Computed values

- aluminum in Fm-3m, no. 225, (111) cleavage through a layer of substitutional Sb on Al sites, 3.63 Sb per nm² or 1 per 4 primitive cells of the plane, neutral cell, cut between atomic planes 2.30 Å apart: r2SCAN (remark: this method missed its lab check) change in the relaxed work of separation per Sb atom (its segregation energy from the crystal to the new surface, negative if it embrittles) -1.50 eV, relative change in the relaxed work of separation (from the pure crystal's) -46.1 %
- cobalt in P6$_{3}$/mmc, no. 194, (0001) cleavage through a layer of substitutional Sb on Co sites, 4.78 Sb per nm² or 1 per 4 primitive cells of the plane, neutral cell, cut between atomic planes 1.98 Å apart: r²SCAN+rVV10 on rescaled PBEsol geometries (remark: the same calculation in PBEsol missed its lab check) change in the relaxed work of separation per Sb atom (its segregation energy from the crystal to the new surface, negative if it embrittles) -2.57 eV, relative change in the relaxed work of separation (from the pure crystal's) -38.4 %